Formula & Method & Remark & Segregation energy from the same defect in bulk NiAl (negative if bound) [eV] \\
\hline
diffusion of the pair of substitutional Si and a vacancy on Ni sites along the Σ5 (310)[001] symmetric tilt grain boundary in CsCl-type NiAl & RPBE & not checked against measurements; the defect's lowest form includes an antisite, and might come apart & -1.43 \\